| compound | symmetry | functional | result |
|---|---|---|---|
| InVF6 | R-3 | r²SCAN+U | bulk modulus B0 25 GPa |
| MnTiO4 | P2_1/c | r²SCAN+U | splitting between the top valence band and the next same-spin band 0.20 eV |